Compound	System	Functional	Remark	Ga 2p binding energy shift scatter (1σ, 10 sites where the selected atom is Ga) [eV]	Zn 2p binding energy shift scatter (1σ, 5 sites where the selected atom is Zn) [eV]
amorphous InGaZnO4 cooled from the melt at 3 K/ps	metal with a share of the trapped electrons at interstitial H (charge -1; with two electrons trapped on metals)	LAK ΔSCF on r²SCAN geometries	not checked against measurements; a learned potential made the glass; some sites may ionize in a larger cell; most sites include a lasting rearrangement of the glass; most sites are probably less stable than at charge +1	0.31	0.13